Simulation summary

Sc5O2 in P-1, triclinic, vanadium replacing Sc (site 3 of 3), site fraction 1/20 / r2SCAN meta-GGA / lattice constant a: 5.475 Å / lattice constant b: 6.103 Å / lattice constant c: 7.574 Å / mean distance from the doped site to its 3 nearest neighbours: 2.195 Å / change in volume per atom: -2.032 %